Computed values

At the DFT-r2SCAN level, Pr₂Zn₆Ge₃ in #189 shows a shear modulus G of 57.7 GPa, an E of 141 GPa, a Poisson's ratio of 0.22, a density of 7.17 g/cm^3, an incompressibility K of 84.8 GPa and an elastic anisotropy index Aᵁ of 0.01.